Within vdW-DF2, ZrSn3S7Te (P3m1) is found to have a DOS within ~0.4 eV of EF of 0.189 states/eV per atom. Within r²SCAN, pseudobrookite magnesium dititanate (sheared by +1.8% between the [010] and [100] axes) (remark: doubtful) is found to have a CBM effective mass of 1.89 mₑ. Within LDA, ZnInGaSe2Te2 (C2) is found to have a harmonic mean of the directional hole effective masses of 0.177 mₑ. Pb3SnCd2Se6 (P-3m1) was studied in r²SCAN, where its formation energy from the elements equals -0.61 eV per atom.